Calculated properties

Re3Fe2Co3 (space group Pm, #6)
functional: DFT-HSE06
density of states N(E) averaged over approximately E_F ± 0.4 eV: 0.513 states/eV per atom
spin polarization near E_F: -12.84 %
largest on-site spin moment: 3.213 Bohr magnetons